hexagonal carborundum (P6_3mc, #186), nickel interstitial at the 90-degree C-core basal-plane Shockley partial, 4H polytype, Burgers vector 1/3⟨1-100⟩, line along ⟨11-20⟩, glide plane (0001), core structure: glide set, with the double-period reconstruction, one defect per 12.3 Å of line / r2SCAN / shortest bond length of Ni at the dislocation core in the 0 charge state: 1.96 Å / net atomic charge of Ni at the dislocation core from Löwdin population analysis, charge state 0: 0.66 e / lowest-energy site to core center distance (q = 0): 1.8 Å / percentage excess in Voronoi volume, in the pristine core, at its preferred site in charge state 0: -0.2 %
cubic wolfram (Im-3m, #229), Ni solute substituting for W at the 71° mixed dislocation with Burgers vector 1/2⟨111⟩, Burgers vector b = 1/2⟨111⟩, ξ = ⟨111⟩, glide on (110), linear defect density of 1 per 8.2 Å / PBEsol / Ni nearest-neighbour distance in bulk: 2.71 Å / q_Löwdin(Ni), bulk: 0.48 e